{"formula": "alpha-Al2O3", "sg": "#167", "case": "defect pair of Si at the Al position and an Al monovacancy (Si_Al–V_Al), charge +1, spin 3/2, about C3 symmetry, nucleus: Si with 6 O at 1.77 to 1.87 Å, part of the defect, 3.8 Å from the atom with the most spin", "xc": "PBEsol on HSE06 geometries", "remark": "the ground state is unsure", "atomic spin population (Voronoi partitioning) [electrons]": -0.001}
{"formula": "amorphous InGaZnO4 of low density (4.75 g/cm³)", "case": "Ga atom (neighbours O at 1.81, 1.81 and 1.89 Å; nearest metal Ga at 2.94 Å; 1.81 Å from the defect) with the most spin in its sphere at an O vacancy (charge +1; the missing O was bonded to 1 In and 2 Ga; nearest metals In at 1.8 Å, Ga at 1.8 Å, Ga at 2.8 Å, Ga at 3.2 Å and Zn at 3.6 Å)", "xc": "LAK on r2SCAN geometries", "remark": "not checked against measurements; a learned potential made the glass; the isotropic part lacks core polarization; this form is never the stable one in HSE06", "Fermi contact term of the ⁶⁹Ga nucleus [MHz]": 1242, "smallest-magnitude principal value of the ⁶⁹Ga hyperfine tensor [MHz]": 1177, "⁶⁹Ga hyperfine tensor eigenvalue of second-largest magnitude [MHz]": 1180, "largest-magnitude principal component of the gallium-69 hyperfine interaction [MHz]": 1369}